Computed values

free-standing Hf0.5Zr0.5O2 slab (parent phase: polar orthorhombic Pca21, orientation: (011), cation layers: 16), polar c axis, layer-by-layer Hf/Zr ordering, no adsorbates by r²SCAN+rVV10 (remark: not checked against measurements; it may have no barrier to the lower form; only metastable) => distance between cation planes 7 and 8, counting from the positively polarised side 1.807 angstrom, distance between cation planes 8 and 9, counting from the positively polarised side 1.784 angstrom, distance between cation planes 9 and 10, counting from the positively polarised side 1.807 angstrom, distance between cation planes 10 and 11, counting from the positively polarised side 1.790 angstrom, distance between cation planes 11 and 12, counting from the positively polarised side 1.791 angstrom, distance between cation planes 12 and 13, counting from the positively polarised side 1.836 angstrom